First-principles data

Within optB88-vdW, Al2Ga2N3P in Cm, monoclinic (uniaxial [001] strain of -2%) is found to have a DOS within ~0.2 eV of E_F of 0.018 states/eV per atom.
Within OFR2, PtNi2Co2Fe in Amm2, orthorhombic (Amm2 site ordering, fraction of unlike pairs = 71%) is found to have a DOS within ~0.4 eV of E_F of 0.849 states/eV per atom, a spin polarization near the Fermi level of -56.52 % and a largest on-site spin moment of 2.883 Bohr magnetons.
Within PBEsol, AlCo2W in Fm-3m, cubic (cell parameters taken from TaCo2Al) is found to have an average nearest-neighbor distance of 2.549 Å and an average W-site bond length (8 nearest neighbors) of 2.549 Å.
Within r2SCAN, BaAl2NbO6 in I-42m (at 2 GPa) is found to have a theoretical energy gap of 0.00 eV.
Within SevenNet-0 (machine-learned potential), Li5MnPt6 in Immm (remark: not the ground state) is found to have a compression modulus of 109 GPa.
Within r2SCAN+rVV10, Mo4Te7Se in Cm, monoclinic is found to have a cell volume per atom of 25.2 Å^3/atom.
Na2SnH5F in I4mm was studied in PBEsol, where its formation enthalpy equals -0.37 eV per atom.
Within r2SCAN, Ti2CN in C2/m, monoclinic is found to have a formation enthalpy of -1.55 eV per atom.
WNbSe2Te2 in P3m1, trigonal (under biaxial strain of +1% in the (0001) plane) was studied in r2SCAN+rVV10 (remark: doubtful: the average over energy may be far from the value at the Fermi level itself, and can even change the other way), where its DOS within ~0.4 eV of E_F equals 0.431 states/eV per atom.
Al10Cu2MoW3 in P4/mmm, tetragonal was studied in r2SCAN (remark: doubtful: the average over energy may be far from the value at the Fermi level itself, and can even change the other way), where its DOS within ~0.4 eV of E_F equals 0.124 states/eV per atom.
PdRh5 in P-3m1, trigonal was studied in r2SCAN, where its DOS within ~0.2 eV of E_F equals 1.396 states/eV per atom.
KHoSe2 in R-3m, rhombohedral (cell parameters taken from HoTlSe2) was studied in HSE06, where its magnetic moment equals 1.00 μB per atom.
Within HSE06, Na2AuCoO4 in Pm (at 8 GPa) is found to have a theoretical energy gap of 3.39 eV.
Ru7Ir5 in P3m1, trigonal was studied in mBEEF (remark: doubtful: it includes the strain energy of another functional's geometry), where its formation enthalpy equals -0.03 eV per atom.
BiAlTe in Cmc21, orthorhombic was studied in PBEsol, where its DOS within ~0.2 eV of E_F equals 0.212 states/eV per atom.
Ag8Ge in I4/mmm was studied in PET-MAD-S 1.6 (machine-learned potential), where its formation enthalpy equals 0.07 eV per atom.
Cr2C in Fddd, orthorhombic (under biaxial strain of -1.5% in the (001) plane) was studied in r2SCAN, where its unit cell dimension a equals 4.032 Å, its unit cell dimension b equals 7.249 Å, its c lattice constant equals 14.17 Å, its density equals 7.439 g/cm3, its average nearest-neighbor distance equals 2.098 Å and its shortest C–neighbor distance in the first coordination shell equals 2.074 Å.
Within HSE06+D3, CO2 in P42/mnm, tetragonal (remark: doubtful: two programs disagree under rev-vdW-DF2) is found to have a c lattice constant of 4.806 Å.
Mg5SSe4 in Immm was studied in vdW-DF-cx, where its theoretical direct gap E_g,dir equals 2.045 eV.
Within PBEsol, RuCuCe2Si2 in P-4m2, tetragonal is found to have a spin polarization near the Fermi level of 37.79 % and a largest on-site spin moment of 0.396 Bohr magnetons.
Within r2SCAN+rVV10, Sn2PSe2 in R-3m, rhombohedral (uniaxial [11-20] strain of +1.6%) is found to have a DOS within ~0.2 eV of E_F of 0.219 states/eV per atom.
Within PBEsol, IrTiHf2O8 in C2/m, monoclinic is found to have a DOS within ~0.4 eV of E_F of 0.366 states/eV per atom, a spin polarization near the Fermi level of -31.65 % and a largest on-site spin moment of 0.575 Bohr magnetons.
Ga7P2As4Sb in R3m, rhombohedral was studied in PET-OMAD-S (machine-learned potential), where its Voigt–Reuss–Hill shear modulus equals 36.38 GPa, its VRH Young's modulus equals 91.90 GPa, its elastic stiffness constant C11 equals 119.1 GPa, its elastic stiffness constant C12 equals 40.11 GPa, its elastic stiffness constant C13 equals 33.31 GPa and its elastic stiffness constant C33 equals 130.2 GPa.
Al4Ir5W in P4/mmm, tetragonal was studied in PET-OMat-S (machine-learned potential) (remark: without LO-TO splitting), where its highest Γ-point phonon frequency equals 432 cm-1.